DFT results

## clean Rh(111) surface, surface Rh atom (bonded to 9 Rh, and to C of the adsorbate; level with the adsorbate-free surface's top heavy atom; one of 3 alike) beside the adsorbed product of the step Pt(MeCp)Me3 → Pt(MeCp)Me2* + Me*, coverage 1.01 per nm²
r²SCAN on r²SCAN+rVV10 geometries results
remark: the product may have lower forms
atoms-in-molecules (AIM) charge on Rh in the ground state: 0.05 e
final-state partial charge on Rh from Bader analysis, including the charge of the core hole: -0.07 e